Fe2Co2Pd3 in R3m, +2.4% biaxial strain in the (0001) plane, other dimensions held by PBEsol+DMFT -> largest lasting moment of a d shell in the paramagnet 2.683 μB, largest instantaneous moment of a d shell 2.878 μB
BaCuTeO6 in P-31m by PBEsol+DMFT -> largest lasting moment of a d shell in the paramagnet 0.170 μB, largest instantaneous moment of a d shell 0.927 μB